Formula	Space group	System	Method	Remark	Result	lab value
La2CdSe4	I-42d	-	PBE	-	lattice constant a 8.946 Å; lattice constant c 9.411 Å; density 6.227 g/cm³; mean distance to the nearest neighbour 2.875 Å	La2CdSe4 (Th3P4 type, I-43d): density 6.58 g/cm³ (calculated from lattice parameter, X-ray)
K2CuF4	C2/m	-	PBE	-	largest spin moment on one atom 0.699 μB	-
MoAl2	I4_1/amd	at p = 6 GPa	EAM (force field)	doubtful: it relaxed to a cell whose proportions differ from the given one's by over 8%	volume 16.0 Å³ per atom	-
In3GaNAs3	Pm	-	LDA	-	formation energy -0.14 eV per atom	-
hcp Ta	P63/mmc	-	optB88-vdW	without LO-TO splitting	highest zone-center phonon frequency 184 cm⁻¹	-
HfMoSe3Te	P3m1	-	rev-vdW-DF2	-	lattice constant a 3.480 Å; lattice constant c 13.42 Å; density 7.540 g/cm³; mean distance to the nearest neighbour 2.646 Å; shortest distance from Hf to its first shell of neighbours 2.614 Å; longest distance from Hf to its first shell of neighbours 2.906 Å	-
ScGe2SbSe5	P3m1	-3% [1-100] uniaxial strain	LDA	-	volume 22.7 Å³ per atom	-
WMo3Te8	P-6m2	-	HSE06@PBE	-	calculated smallest direct gap 1.475 eV	-